Simulation summary

Q: What does hybrid DFT (HSE06) give for Ga4NP3 (space group Pmm2)?
A: The calculated largest gap near E_F is 0.705 eV and the calculated energy of the lowest unoccupied state relative to the highest occupied state is 0.705 eV.

Task: estimate the M08-HX result for Cd_Tl (site 2 of 2) in SnTl2SrCl6 (space group R3) (1 in every 8 substituted) (remark: doubtful).
Answer: calculated largest gap near E_F 3.211 eV